First-principles data

We ran r²SCAN on monoclinic Ca4RhIn intermetallic [C2/c] and found that its worst-axis resistivity scaling figure of merit ρ0 × λ is 45.9 ×10⁻¹⁶ Ω m². We ran r²SCAN on orthorhombic MgPt2Zn intermetallic [Cmmm] and found that its worst-axis resistivity scaling figure of merit ρ0 × λ is 14.4 ×10⁻¹⁶ Ω m². When Sc2Rh3Si5 [C2/c] is calculated with r²SCAN, the worst-axis resistivity scaling figure of merit ρ0 × λ is 44.5 ×10⁻¹⁶ Ω m². When trigonal strontium chromium tantalum oxide (Sr3CrTa2O9) [P-3m1] is calculated with r2SCAN+U, the worst-axis resistivity scaling figure of merit ρ0 × λ is 40.1 ×10⁻¹⁶ Ω m² and the current spin polarization is -100 %. When hexagonal BaAu6Sn4 intermetallic [P-6] is calculated with r²SCAN, the worst-axis resistivity scaling figure of merit ρ0 × λ is 38.1 ×10⁻¹⁶ Ω m². We ran r²SCAN on tetragonal MgIr4ZnGa2 intermetallic [P4/mmm] and found that its worst-axis resistivity scaling figure of merit ρ0 × λ is 13.6 ×10⁻¹⁶ Ω m². When monoclinic Ca3Mg7Rh4 intermetallic [C2/m] is calculated with r²SCAN, the worst-axis resistivity scaling figure of merit ρ0 × λ is 25.2 ×10⁻¹⁶ Ω m². We ran r²SCAN on Zr2Fe3Co [R-3m] and found that its worst-axis resistivity scaling figure of merit ρ0 × λ is 12.8 ×10⁻¹⁶ Ω m² and its current spin polarization is 17 %. We ran r²SCAN on orthorhombic YRh5Sn2 intermetallic [Immm] and found that its worst-axis resistivity scaling figure of merit ρ0 × λ is 19.0 ×10⁻¹⁶ Ω m² and its current spin polarization is 11 %. We ran r²SCAN on hexagonal zirconium rhodium selenide (Zr6RhSe2) [P-62m] and found that its worst-axis resistivity scaling figure of merit ρ0 × λ is 51.0 ×10⁻¹⁶ Ω m². We ran r²SCAN on ZrCuSn [P63/mmc] and found that its worst-axis resistivity scaling figure of merit ρ0 × λ is 44.3 ×10⁻¹⁶ Ω m². When monoclinic hafnium zirconium indium nitride (Hf2Zr4In3N3) [C2/c] is calculated with r²SCAN, the worst-axis resistivity scaling figure of merit ρ0 × λ is 20.7 ×10⁻¹⁶ Ω m². We ran r²SCAN on orthorhombic Mg6PdPt5 intermetallic [Cmmm] and found that its worst-axis resistivity scaling figure of merit ρ0 × λ is 15.9 ×10⁻¹⁶ Ω m². We ran r²SCAN on monoclinic lithium chromium hafnium sulfide (Li3Cr2HfS6) [C2/m] and found that its worst-axis resistivity scaling figure of merit ρ0 × λ is 125 ×10⁻¹⁶ Ω m². When monoclinic platinum gold phosphide (Pt4AuP) [C2/c] is calculated with r²SCAN, the worst-axis resistivity scaling figure of merit ρ0 × λ is 25.2 ×10⁻¹⁶ Ω m². We ran r²SCAN on orthorhombic La3Pd3Al intermetallic [Cmcm] and found that its worst-axis resistivity scaling figure of merit ρ0 × λ is 31.9 ×10⁻¹⁶ Ω m². We ran r²SCAN on monoclinic Sr3CuAg3 intermetallic [C2/m] and found that its worst-axis resistivity scaling figure of merit ρ0 × λ is 28.8 ×10⁻¹⁶ Ω m². We ran r²SCAN on orthorhombic V6WCr5 intermetallic [Cmmm] and found that its worst-axis resistivity scaling figure of merit ρ0 × λ is 8.46 ×10⁻¹⁶ Ω m² and its current spin polarization is -20 %. When tetragonal LaYIr2P2O2 [P4mm] is calculated with r²SCAN, the worst-axis resistivity scaling figure of merit ρ0 × λ is 612 ×10⁻¹⁶ Ω m². We ran r²SCAN on Ru3Ga2Al [Cmmm] and found that its worst-axis resistivity scaling figure of merit ρ0 × λ is 7.15 ×10⁻¹⁶ Ω m². When tetragonal Rh3Pt5 intermetallic [P4/mmm] is calculated with r²SCAN, the worst-axis resistivity scaling figure of merit ρ0 × λ is 9.87 ×10⁻¹⁶ Ω m² and the current spin polarization is -5 %. We ran r²SCAN on tetragonal Sc6MgAl2 intermetallic [P42/mnm] and found that its worst-axis resistivity scaling figure of merit ρ0 × λ is 32.7 ×10⁻¹⁶ Ω m² and its current spin polarization is -11 %. We ran r²SCAN on tetragonal CrMnNi14 intermetallic [P4/mmm] and found that its worst-axis resistivity scaling figure of merit ρ0 × λ is 11.2 ×10⁻¹⁶ Ω m² and its current spin polarization is 30 %. We ran r²SCAN on orthorhombic TbPdGa2 intermetallic [Cmcm] and found that its worst-axis resistivity scaling figure of merit ρ0 × λ is 16.9 ×10⁻¹⁶ Ω m².